rhombohedral Mg3HfNi8 (R3m)
functional: r²SCAN
net moment: 0.00 μB per atom